- the aqueous cleavage of the Si-C bond of Si(OH)F2-CH3 (a cluster model of a low-k organosilicate) by HF, 3 further explicit waters, etchant at 1 mol/L, associative path: ωB97M-V/C-PCM//B3LYP-D4 (remark: this method missed its lab check; the change with temperature is unreliable) log10 of the Eyring rate per bond in s⁻¹ (80 °C, 1 mol/L of etchant) -11.5